Calculated properties

| formula | space group | functional | crystallographic density Dx [g/cm^3] | formation energy with respect to competing phases [meV per atom] | cohesive energy [eV/atom] | total DOS at the Fermi energy [per eV per atom] |
|---|---|---|---|---|---|---|
| intermetallic YbAuTl | P-62m, #189 | r2SCAN | 13.34 | 19 | 3.14 | 0.98 |